Computed values

SnS2, atomically thin sheet, under an in-plane biaxial strain of +4.5%; DFT (PBEsol); ionization potential (IP) 6.98 eV
Bi2STe2, sheet; DFT (r2SCAN) (remark: doubtful); ionization potential (IP) 6.29 eV
InGaTe2, sheet; PBEsol+D3(BJ) (remark: doubtful); ionization potential (IP) 5.06 eV
ordered Hf0.5Ti0.5STe0.25Se0.75, atomically thin sheet, uniaxial strain εxx = +1.5%, x ∥ shortest lattice vector; DFT (LDA) (remark: doubtful); ionization potential (IP) 5.65 eV
PbO, atomically thin sheet; DFT (r2SCAN); ionization potential (IP) 5.00 eV
ordered AlSe0.5S0.5, atomically thin sheet, keeping the Ga2SeS lattice; DFT (r2SCAN); ionization potential (IP) 6.15 eV
NiPO3, atomically thin sheet; hybrid DFT (HSE06) (remark: not the ground state); ionization potential (IP) 8.50 eV
GeSe, atomically thin sheet, uniaxial strain εxx = +0.75%, x ∥ shortest lattice vector; DFT (r2SCAN); ionization potential (IP) 4.38 eV
ordered In0.75Ga0.25Se, atomically thin sheet, under an in-plane biaxial strain of +1%; HSE06@PBE (remark: doubtful); ionization potential (IP) 6.29 eV
CdNi2Br6, atomically thin sheet, uniaxial ΔL/L0 = -1% along the in-plane direction orthogonal to a shortest lattice vector; DFT (LDA); ionization potential (IP) 5.99 eV
ScSbSe2Te, sheet; hybrid DFT (HSE06) (remark: doubtful); ionization potential (IP) 6.23 eV
MoS2, atomically thin sheet, uniaxial ΔL/L0 = +0.8% along the in-plane direction orthogonal to a shortest lattice vector; DFT (PBEsol); ionization potential (IP) 5.96 eV
Sn2SSe, sheet; HSE06@PBE; ionization potential (IP) 4.54 eV
BaSb2Te4, atomically thin sheet, keeping the PbSb2Te4 lattice; hybrid DFT (HSE06); ionization potential (IP) 5.48 eV
Bi2Se2Te, atomically thin sheet, under an in-plane biaxial strain of -1%; DFT (LDA); ionization potential (IP) 6.02 eV
TiSnF8, atomically thin sheet, under an in-plane biaxial strain of +1%; optB86b-vdW; ionization potential (IP) 10.85 eV
SnS, atomically thin sheet, under an in-plane biaxial strain of -0.75%; BLYP; ionization potential (IP) 4.11 eV
HfO2, sheet, -1.2% biaxial strain in its plane; HSEsol; ionization potential (IP) 9.23 eV
ordered InTe0.25Se0.25S0.5, atomically thin sheet, uniaxial ΔL/L0 = +1% along the in-plane direction orthogonal to a shortest lattice vector; DFT (r2SCAN) (remark: doubtful); ionization potential (IP) 6.13 eV
InTe, atomically thin sheet, keeping the InSe lattice; DFT (PBE); ionization potential (IP) 4.96 eV
Hf2Sn2TeS3Se4, sheet; DFT (r2SCAN); ionization potential (IP) 6.17 eV
SiP, atomically thin sheet; rev-vdW-DF2; ionization potential (IP) 5.95 eV
GaP, atomically thin sheet; DFT (r2SCAN); ionization potential (IP) 5.55 eV
SnSe, atomically thin sheet; DFT (PBEsol) (remark: doubtful); ionization potential (IP) 4.13 eV